We ran optB86b-vdW on LiHS·H2O (Pmn21) and found that its exfoliation energy per unit area is 17.2 meV/Å².
When BaSbO2Cl (Cmcm) is calculated with r2SCAN meta-GGA, the formation energy per atom is -2.33 eV atom⁻¹.
When the Lu-Ni-Zn compound Lu7Ni8Zn14 (Fm-3m) is calculated with r2SCAN meta-GGA, the formation energy per atom is -0.36 eV atom⁻¹.
When Cd3Fe(SO4)4 (Pm) is calculated with r2SCAN meta-GGA, the mean atomic volume is 12.0 A^3/atom.